gaseous ScCl2(NMe2), name: dichloro(dimethylamido)scandium by ωB97X-D3(BJ) => zero point energy (ZPE) 2.304 eV
gaseous W(CO)5(NMe3)⁻, doublet, anion of: pentacarbonyl(trimethylamine)tungsten by ωB97X-D3(BJ) => zero point energy (ZPE) 4.427 eV
gaseous Mo(C2Me2)(CO)5, name: (2-butyne)pentacarbonylmolybdenum by ωB97X-D3(BJ) => zero point energy (ZPE) 3.497 eV
gaseous Y(NH2)(OEt)2⁻, doublet, anion of: amidodiethoxoyttrium by ωB97X-D3(BJ) => zero point energy (ZPE) 4.400 eV
gaseous NbO(OH)(OiPr)2⁺, doublet, cation of: hydroxodiisopropoxooxoniobium by ωB97X-D3(BJ) => zero point energy (ZPE) 5.766 eV
gaseous SbMe2(OSiMe3)⁻, doublet, anion of: dimethyl(trimethylsiloxo)antimony by ωB97X-D3(BJ) (remark: the ion is at best metastable) => zero point energy (ZPE) 5.064 eV
gaseous SeMe(NiPr2)⁻, doublet, in loosely held pieces, anion of: (diisopropylamido)(methyl)selenium by ωB97X-D3(BJ) => zero point energy (ZPE) 6.240 eV
gaseous NiMe2(tmeda)⁺, doublet, cation of: dimethyl(tetramethylethylenediamine)nickel by ωB97X-D3(BJ) => zero point energy (ZPE) 8.241 eV
gaseous MoCl5(OSiMe3)⁺, doublet, cation of: pentachloro(trimethylsiloxo)molybdenum by ωB97X-D3(BJ) (remark: the ion is at best metastable) => zero point energy (ZPE) 3.360 eV
gaseous ScEt2(NH2), name: amidodiethylscandium by ωB97X-D3(BJ) => zero point energy (ZPE) 4.093 eV
gaseous GeH3(hmds)⁺, doublet, cation of: (bis(trimethylsilyl)amino)germane by ωB97X-D3(BJ) => zero point energy (ZPE) 6.930 eV
gaseous SnH3(hmds)⁻, doublet, anion of: (bis(trimethylsilyl)amido)trihydridotin by ωB97X-D3(BJ) => zero point energy (ZPE) 6.718 eV
gaseous Co(OAc)3⁻, quartet, anion of: tris(acetato)cobalt by ωB97X-D3(BJ) => zero point energy (ZPE) 4.174 eV
gaseous Fe(OAc)3⁻, quintet, anion of: tris(acetato)iron by ωB97X-D3(BJ) => zero point energy (ZPE) 4.163 eV
gaseous SeCl(NEt2)⁻, doublet, in loosely held pieces, anion of: chloro(diethylamido)selenium by ωB97X-D3(BJ) => zero point energy (ZPE) 3.826 eV
gaseous Mg(iPr)2⁺, doublet, cation of: diisopropylmagnesium by ωB97X-D3(BJ) => zero point energy (ZPE) 4.985 eV
gaseous MoCl4(thf)2⁻, quartet, anion of: tetrachlorobis(tetrahydrofuran)molybdenum by ωB97X-D3(BJ) => zero point energy (ZPE) 6.655 eV
gaseous Co(CO)2(NO)(PMe3)⁻, doublet, anion of: dicarbonyl(nitrosyl)(trimethylphosphine)cobalt by ωB97X-D3(BJ) => zero point energy (ZPE) 3.727 eV
gaseous NiH(dmamp)⁺, doublet, cation of: (1-dimethylamino-2-methyl-2-propoxo)hydridonickel by ωB97X-D3(BJ) => zero point energy (ZPE) 5.685 eV
gaseous Ti(OMe)4(NHMe2)⁻, doublet, anion of: (dimethylamine)tetramethoxotitanium by ωB97X-D3(BJ) => zero point energy (ZPE) 7.060 eV
gaseous YCl2(NHtBu)⁻, doublet, anion of: (tert-butylamido)dichloroyttrium by ωB97X-D3(BJ) => zero point energy (ZPE) 3.780 eV
gaseous MoF5(hmds), name: (bis(trimethylsilyl)amido)pentafluoromolybdenum by ωB97X-D3(BJ) => zero point energy (ZPE) 6.654 eV
gaseous SeMe(NHtBu)⁻, doublet, in loosely held pieces, anion of: (tert-butylamido)(methyl)selenium by ωB97X-D3(BJ) (remark: the ion is at best metastable) => zero point energy (ZPE) 4.686 eV
gaseous Hf(SiH3)(NMe2)3⁺, doublet, cation of: tris(dimethylamido)(silyl)hafnium by ωB97X-D3(BJ) => zero point energy (ZPE) 7.426 eV